compound	symmetry	case	method	remark	result
ordered W0.25Mo0.75SSe0.5Te0.5	No. 156	neutral molybdenum vacancy (V_Mo) (next to 6 Te), cell size N_atoms = 36	HSE06+D3(BJ)	-	computed energy separation between the highest filled and lowest empty states 0.000 eV
TiMnPtAl	F-43m	(110) surface, 4.2 Å film	MACE-MPA-0 (machine-learned potential)	-	surface energy 1.71 J/m²
CrCo2GaC	No. 123	neutral gallium vacancy (V_Ga), cell size N_atoms = 30	PBEsol+DMFT	-	largest long-lived d-shell local moment in the paramagnetic state 2.004 μ_B; maximum instantaneous local moment of a d shell 2.673 μ_B
Sr2Ga6Al7Si	No. 71	short dopant–dopant distance	HSE06	doubtful: it includes the strain energy of another functional's geometry	E(pair) − E(isolated defects) 0.233 eV
Ti2Ir3Sn2	No. 160	-	PBEsol	-	average DOS within approximately ±0.2 eV of the Fermi level 1.074 states/eV per atom
MnCo3Al4 (110)	No. 123	4.0 Å slab	r2SCAN	-	average DOS within approximately ±0.2 eV of the Fermi level 0.617 states/eV per atom; maximum local spin moment 3.621 μ_B
MgLa2Al (110)	No. 225	13.5 Å slab	r2SCAN	-	surface energy 0.90 J/m²
ThIrAl (10-10)	No. 189	12.3 Å slab	r2SCAN	-	computed VBM–CBM gap 0.00 eV